First-principles data

gaseous W(CO)4⁻, anion of: tetracarbonyltungsten by ωB97M-V//ωB97X-D3(BJ) => ground-state spin multiplicity 2
gas-phase dissociation nacnac → CH3NC(CH3)CHC(CH3)NCH2 + H, parent molecule: the neutral radical of the N,N'-dimethyl-2,4-pentanediiminato ligand by B2GP-PLYP-D3(BJ)//ωB97X-D3(BJ) (remark: not checked against measurements; spin-contaminated) => bond dissociation energy at 0 K 1.87 eV
single Cu adatom on the W_0.75Cr_0.25 top layer of W(110) by r2SCAN+rVV10 (remark: not checked against measurements; the slab's magnetism may be an artefact; the added element's arrangement is assumed) => hopping diffusion barrier in the easiest direction 0.342 eV
bare α-Al2O3(0001), surface Al atom (bonded to 3 O, and to C of the adsorbate; 0.4 Å above the adsorbate-free surface's top heavy atom) beside intact adsorbed hexafluorobutadiene, coverage 0.73 per nm² by PBEsol ΔSCF on r2SCAN+rVV10 geometries (remark: its lab check passed, but had no case like this) => core-level Al 2p3/2 binding-energy shift (relative to the substrate's own line) -0.93 eV